First-principles data

r2SCAN+rVV10 with HSE06 band edges predicts that the point defect Sn_Ge in α-germanium telluride (R3m) (defect formation energy minimized over growth conditions) has an E_form (E_F at midgap) of 0.22 eV.

r2SCAN with HSE06 band edges gives Zn on Ga's site in MgScGaO4 (Imma) (in the growth that favours it most) (remark: further charges may be stable) an E_form (E_F at midgap) of 0.36 eV.

r2SCAN with HSE06 band edges predicts that interstitial Cu in Cu2HgO4 (I41/a) (in equilibrium with the phases into which the crystal would decompose) (remark: further charges may be stable) has an E_form (E_F at midgap) of 1.57 eV.

r2SCAN with HSE06 band edges gives the point defect Tb_Sr in ordered Ba0.25Sr0.75O (Cmmm) (2b lattice site, (x, y, z) = (0.5, 0, 0), growth limit where this defect forms most easily) an E_form (E_F at midgap) of -1.58 eV.

r2SCAN with HSE06 band edges gives B on Si's site in tetragonal SiS2 (I-42d) (in the growth that favours it most) (remark: further charges may be stable) an E_form (E_F at midgap) of 0.52 eV.

r2SCAN with HSE06 band edges gives interstitial H in Zn2GaPN4 (I-4) (in the growth that favours it most) an E_form (E_F at midgap) of 1.68 eV.

r2SCAN with HSE06 band edges predicts that the point defect Li_Zn in SrZnPF (P4/nmm) (defect formation energy minimized over growth conditions) has an E_form (E_F at midgap) of -0.42 eV.

r2SCAN with HSE06 band edges gives the point defect Tb_La in Ba2LaNbO6 (C2/m) (defect formation energy minimized over growth conditions) (remark: further charges may be stable) an E_form (E_F at midgap) of 0.13 eV.

r2SCAN with HSE06 band edges gives the point defect Cr_Mg in brannerite-type magnesium metavanadate (C2/m) (defect formation energy minimized over growth conditions) (remark: further charges may be stable) an E_form (E_F at midgap) of 0.07 eV.

r2SCAN+rVV10 with HSE06 band edges gives the point defect N_Te in Ba2CaTe3 (P-3m1) (2d (1/3, 2/3, z) with z = 0.86, growth limit where the defect's ΔH_f is lowest) an E_form (E_F at midgap) of 3.01 eV.

r2SCAN with HSE06 band edges predicts that the point defect H_i in KS2O3 (potassium tetrathionate) (Cc) (defect formation energy minimized over growth conditions) has an E_form (E_F at midgap) of 1.38 eV.

r2SCAN with HSE06 band edges gives the point defect Zr_Ti in ordered Zr0.75Ti0.25O2 (I-42m) (defect formation energy minimized over growth conditions) an E_form (E_F at midgap) of 0.20 eV.